bare, unpassivated (0001) surface of the α polymorph of Al2O3, Cl atom (in Cl2Si; bonded to Si, and to Al of the surface; Cl-Si 2.35 Å, Cl-surface Al 2.28 Å) of the adsorbed product of the step SiCl3* → SiCl2* + Cl* (earlier: Si2Cl6 dissociates at its bond to SiCl3; SiCl3 = trichlorosilyl), coverage = 0.73/nm2 by r2SCAN ΔSCF on r2SCAN+rVV10 geometries (remark: not checked against measurements; the product may have lower forms) -> Cl 2p3/2 binding energy minus that of Cl bonded to Si in gaseous Si2Cl6 -1.25 eV, Cl 2p3/2 binding-energy shift excluding final-state relaxation, relative to Cl bound to Si in gaseous Si2Cl6 -0.25 eV, Cl 2p3/2 BE shift due to final-state effects, referenced to Cl bound to Si in Si2Cl6 vapor -1.00 eV
Si0.5Ge0.5(100)-(2×1):Cl with one Cl per dimer atom, Cl atom (in Cl2MoO2; bonded to Mo; one of 2 alike) of reacted MoO2Cl2 (turned into Cl3MoO2 (with Cl from the slab, on Si)), coverage = 0.82/nm2 by PBEsol ΔSCF on r2SCAN+rVV10 geometries (remark: not checked against measurements; one random arrangement of the alloy; other products may be lower; less sure, as electrons probably drifted into a level that the hole pulls down) -> Cl 2p3/2 binding energy minus that of Cl bonded to Mo in gaseous MoO2Cl2 -2.82 eV
clean (001) face of HfO2 in the monoclinic phase, Cl atom (bonded to Cl, and to Hf of the surface) of intact adsorbed Cl2, coverage = 0.95/nm2 by r2SCAN ΔSCF on r2SCAN+rVV10 geometries (remark: not checked against measurements; the surface is metastable, as it has a lower form; partly dissociated, with a bond stretched by over 18%; at best metastable, as a reacted form is lower; a bond of the surface opens) -> Cl 2p3/2 binding energy minus that of Cl bonded to Cl in gaseous Cl2 -3.68 eV, chlorine 2p3/2 binding energy shift excluding final-state relaxation (measured from Cl bonded to one neighbouring Cl in Cl2 vapour) -1.14 eV, Cl 2p3/2 binding-energy shift due to final-state effects (relative to Cl bonded to Cl in Cl2 gas) -2.54 eV
α-cristobalite SiO2(101) surface with 4.9 NH2 groups per nm², Cl atom (no bond to the surface; accepting 3 H bonds from N) of reacted HCl (split into Cl (with no bond to the surface) and H (on N)), coverage = 0.61/nm2 by r2SCAN ΔSCF on r2SCAN+rVV10 geometries (remark: not checked against measurements; one of several forms of this termination; the surface is metastable, as it has a lower form; other products may be lower) -> Cl 2p3/2 binding energy minus that of Cl bonded to H in gaseous HCl -6.05 eV, Cl 2p3/2 binding-energy shift excluding final-state relaxation, relative to Cl bound to H in gaseous HCl -4.07 eV, Cl 2p3/2 BE shift due to final-state effects, referenced to Cl bound to H in HCl vapor -1.98 eV